At the HSE06 on r²SCAN geometries level, an O atom (bonded to 3 Ga; 2.17 Å from the defect) at an O vacancy (charge +2; the missing O was bonded to 1 In, 1 Ga and 1 Zn; nearest metals Ga at 2.0 Å, Zn at 2.1 Å, In at 2.3 Å, Ga at 2.6 Å and Ga at 3.3 Å) in InGaZnO₄ in a low-density amorphous state at 5.53 g/cm³ (remark: such values missed their lab check; a learned potential made the glass; includes a lasting rearrangement of the glass) shows a ¹⁷O quadrupolar coupling constant C_Q of 6.25 MHz.